KRuRhSb2 in P4/nmm
functional: r2SCAN
net magnetization: 0.00 Bohr magnetons per atom

ThPt5Ge in R-3m
functional: r2SCAN
net magnetization: 0.00 Bohr magnetons per atom